Computed values

At the r2SCAN+rVV10 level, a freestanding HfO$_2$ thin film with (111) surfaces and 5 cation layers derived from the cubic P-43m structure (at -6% biaxial strain, bare, held to its symmetry) (remark: not checked against measurements) shows a longitudinal in-plane stress along the cell's 6.73 Å side in an equally strained bulk crystal (tension taken as positive) of -9.74 GPa, an in-plane stress perpendicular to the 6.73 Å cell edge in the bulk crystal at the same strain (tensile positive) of -9.78 GPa and a magnitude of the in-plane shear stress along the 6.73 Å cell edge in the bulk crystal at the same strain of 0.04 GPa.